Simulation summary

[HSE06 ΔSCF on r2SCAN geometries] α-aluminum oxide (No. 167), Cl-on-O substitution neighboring a La-on-Al substitution (Cl_O–La_Al), charge +1, atom: Al with 5 O at 1.78 to 2.01 Å and 1 Cl at 2.14 Å, 2.1 Å from the defect (remark: such values missed their lab check, which had only other elements): core-level Al 2p binding-energy shift (relative to the perfect crystal) = 0.37 eV